| Formula | System | Functional | Remark | Initial-state Ga 1s core-level shift (CLS) from the mean Ga binding energy in the defect-free film [eV] | Defect-induced initial-state shift in the Ga 1s binding energy of the same atom [eV] |
|---|---|---|---|---|---|
| amorphous InGaZnO4 | Ga atom (bonded to 4 O; 3.45 Å from the defect) at an O vacancy (charge 0; the missing O was bonded to 1 In, 1 Ga and 1 Zn; nearest metals Ga at 1.8 Å, In at 2.1 Å, Zn at 2.4 Å, Ga at 2.8 Å and Ga at 3.2 Å) | r²SCAN | not checked against measurements; a learned potential made the glass; it may ionize in a larger cell; with the core hole its sign may differ | -0.01 | -0.05 |